Computed values

Within r2SCAN, Ag₃Mg₉La [C2/m] is found to have an ε2^inter(3 eV) of 9.0 and an ε2^inter(5 eV) of 2.3. Within r2SCAN, Zn₃Au₄AgCa₂ [P4̄m2] is found to have an ε2^inter(0.5 eV) of 119, an ε2^inter(0.75 eV) of 65, an ε2^inter(1 eV) of 40, an ε2^inter(1.25 eV) of 23, an ε2^inter(1.5 eV) of 15 and an ε2^inter(2 eV) of 7.6. Within r2SCAN, GaCu₂Pt₈ [C2/m] is found to have an ε2^inter(0.5 eV) of 120, an ε2^inter(0.75 eV) of 79, an ε2^inter(1 eV) of 62, an ε2^inter(1.25 eV) of 52, an ε2^inter(1.5 eV) of 47 and an ε2^inter(2 eV) of 29. Y6Bi3SbSe2 [C2/m] was studied in r2SCAN+rVV10, where its ε2^inter(0.5 eV) equals 1.9, its ε2^inter(0.75 eV) equals 1.1, its ε2^inter(1 eV) equals 2.0, its ε2^inter(1.25 eV) equals 4.8, its ε2^inter(1.5 eV) equals 5.6 and its ε2^inter(2 eV) equals 8.8. Within r2SCAN, Ta4GeC2 [Cmcm] is found to have an ε2^inter(3 eV) of 15 and an ε2^inter(5 eV) of 11. YPd15Bi4 [P4/mmm] was studied in r2SCAN, where its ε2^inter(0.5 eV) equals 64, its ε2^inter(0.75 eV) equals 41, its ε2^inter(1 eV) equals 36, its ε2^inter(1.25 eV) equals 27, its ε2^inter(1.5 eV) equals 24 and its ε2^inter(2 eV) equals 32. Within r2SCAN, IrThSi₃ [I4mm] is found to have an ε2^inter(0.5 eV) of 41, an ε2^inter(0.75 eV) of 26, an ε2^inter(1 eV) of 22, an ε2^inter(1.25 eV) of 17, an ε2^inter(1.5 eV) of 22 and an ε2^inter(2 eV) of 22. Within r2SCAN, ScMgPdZn [F-43m] is found to have an ε2^inter(0.5 eV) of 95, an ε2^inter(0.75 eV) of 52, an ε2^inter(1 eV) of 20, an ε2^inter(1.25 eV) of 9.9, an ε2^inter(1.5 eV) of 7.1 and an ε2^inter(2 eV) of 5.0. Within r2SCAN, Al₂Pd₉Zr [P4/mmm] is found to have an ε2^inter(0.5 eV) of 52, an ε2^inter(0.75 eV) of 44, an ε2^inter(1 eV) of 28, an ε2^inter(1.25 eV) of 22, an ε2^inter(1.5 eV) of 28 and an ε2^inter(2 eV) of 33. Within r2SCAN, YNi4Cu [P-6m2] is found to have an ε2^inter(3 eV) of 11 and an ε2^inter(5 eV) of 5.8. Within r2SCAN, GaFeV₆ [Pm3̄] is found to have an ε2^inter(3 eV) of 20 and an ε2^inter(5 eV) of 11. Within r2SCAN, RuMoTi₂ [P4/mmm] is found to have an ε2^inter(0.5 eV) of 71, an ε2^inter(0.75 eV) of 47, an ε2^inter(1 eV) of 23, an ε2^inter(1.25 eV) of 18, an ε2^inter(1.5 eV) of 15 and an ε2^inter(2 eV) of 29. Sn₂Mg₂Ca₂Ba [R3̄m] was studied in r2SCAN, where its ε2^inter(0.5 eV) equals 2.3, its ε2^inter(0.75 eV) equals 7.6, its ε2^inter(1 eV) equals 12, its ε2^inter(1.25 eV) equals 11, its ε2^inter(1.5 eV) equals 13 and its ε2^inter(2 eV) equals 20. AgPd₂La [R3̄m] was studied in r2SCAN, where its ε2^inter(3 eV) equals 11 and its ε2^inter(5 eV) equals 6.0. GaZn₄Sc [P6/mmm] was studied in r2SCAN, where its ε2^inter(0.5 eV) equals 37, its ε2^inter(0.75 eV) equals 31, its ε2^inter(1 eV) equals 36, its ε2^inter(1.25 eV) equals 36, its ε2^inter(1.5 eV) equals 31 and its ε2^inter(2 eV) equals 21. Within r2SCAN, Zn₄CuNi₃ [I4/mmm] is found to have an ε2^inter(3 eV) of 8.6 and an ε2^inter(5 eV) of 6.5. In₂Ag₁₅La₂ [R3̄m] was studied in r2SCAN, where its ε2^inter(0.5 eV) equals 131, its ε2^inter(0.75 eV) equals 79, its ε2^inter(1 eV) equals 39, its ε2^inter(1.25 eV) equals 23, its ε2^inter(1.5 eV) equals 16 and its ε2^inter(2 eV) equals 10. Within r2SCAN+rVV10, Ca3Ru [Cmcm] is found to have an ε2^inter(0.5 eV) of 36, an ε2^inter(0.75 eV) of 32, an ε2^inter(1 eV) of 23, an ε2^inter(1.25 eV) of 24, an ε2^inter(1.5 eV) of 23 and an ε2^inter(2 eV) of 15. Within r2SCAN+rVV10, Ti2Se3S [Pm] is found to have an ε2^inter(3 eV) of 6.5 and an ε2^inter(5 eV) of 8.4. Within r2SCAN, MoTa₆ [I4/mmm] is found to have an ε2^inter(0.5 eV) of 58, an ε2^inter(0.75 eV) of 26, an ε2^inter(1 eV) of 12, an ε2^inter(1.25 eV) of 9.1, an ε2^inter(1.5 eV) of 9.7 and an ε2^inter(2 eV) of 12. Rh₃Sb₂As₂ [P2₁/c] was studied in r2SCAN, where its ε2^inter(0.5 eV) equals 44, its ε2^inter(0.75 eV) equals 36, its ε2^inter(1 eV) equals 26, its ε2^inter(1.25 eV) equals 27, its ε2^inter(1.5 eV) equals 26 and its ε2^inter(2 eV) equals 21. AuCuSr₂Sb₂ [P6̄m2] was studied in r2SCAN+rVV10, where its ε2^inter(0.5 eV) equals 6.1, its ε2^inter(0.75 eV) equals 3.8, its ε2^inter(1 eV) equals 4.0, its ε2^inter(1.25 eV) equals 4.1, its ε2^inter(1.5 eV) equals 4.5 and its ε2^inter(2 eV) equals 23. Within r2SCAN, Pt₄Ir [I4/m] is found to have an ε2^inter(0.5 eV) of 379, an ε2^inter(0.75 eV) of 128, an ε2^inter(1 eV) of 68, an ε2^inter(1.25 eV) of 47, an ε2^inter(1.5 eV) of 36 and an ε2^inter(2 eV) of 24. Within r2SCAN, Ir₃NbTi₄ [Pmmm] is found to have an ε2^inter(0.5 eV) of 54, an ε2^inter(0.75 eV) of 43, an ε2^inter(1 eV) of 41, an ε2^inter(1.25 eV) of 45, an ε2^inter(1.5 eV) of 45 and an ε2^inter(2 eV) of 32. Sn₂Au₃ [Fdd2] was studied in r2SCAN, where its ε2^inter(0.5 eV) equals 173, its ε2^inter(0.75 eV) equals 112, its ε2^inter(1 eV) equals 77, its ε2^inter(1.25 eV) equals 49, its ε2^inter(1.5 eV) equals 35 and its ε2^inter(2 eV) equals 24. Within r2SCAN, Sr4Au2O [I4/mmm] is found to have an ε2^inter(3 eV) of 1.2 and an ε2^inter(5 eV) of 6.3. Within r2SCAN, RuMn₃Ti₄ [Pmmm] is found to have an ε2^inter(0.5 eV) of 70, an ε2^inter(0.75 eV) of 51, an ε2^inter(1 eV) of 38, an ε2^inter(1.25 eV) of 27, an ε2^inter(1.5 eV) of 22 and an ε2^inter(2 eV) of 20. Sn₂Ir₂Y [P4/nmm] was studied in r2SCAN, where its ε2^inter(0.5 eV) equals 45, its ε2^inter(0.75 eV) equals 45, its ε2^inter(1 eV) equals 38, its ε2^inter(1.25 eV) equals 24, its ε2^inter(1.5 eV) equals 18 and its ε2^inter(2 eV) equals 16. IrCeGeH [P6̄m2] was studied in r2SCAN, where its ε2^inter(3 eV) equals 8.2 and its ε2^inter(5 eV) equals 8.2. Pd₂YGeSi [P4/nmm] was studied in r2SCAN, where its ε2^inter(3 eV) equals 7.9 and its ε2^inter(5 eV) equals 7.8. Within r2SCAN, PtMo₂WN [P4/mmm] is found to have an ε2^inter(0.5 eV) of 112, an ε2^inter(0.75 eV) of 64, an ε2^inter(1 eV) of 45, an ε2^inter(1.25 eV) of 37, an ε2^inter(1.5 eV) of 33 and an ε2^inter(2 eV) of 19. Within r2SCAN, CuIrRhZr [Pmmm] is found to have an ε2^inter(0.5 eV) of 40, an ε2^inter(0.75 eV) of 29, an ε2^inter(1 eV) of 24, an ε2^inter(1.25 eV) of 17, an ε2^inter(1.5 eV) of 18 and an ε2^inter(2 eV) of 36.